Calculated properties

Calculations on indium at the tin position (site 2 of 2) in monoclinic Sn₃Ag₂Se₈ (C2/m, #12) (1 in every 6 substituted) with rev-vdW-DF2 (remark: doubtful: it includes the strain energy of another functional's geometry) yield an energy of substitution of 0.08 eV.
Calculations on Mo substituting for V in SrAgVO4 (P21/m) (1 in 4) with BEEF-vdW (remark: doubtful: it includes the strain energy of another functional's geometry) yield an energy of substitution of 2.40 eV.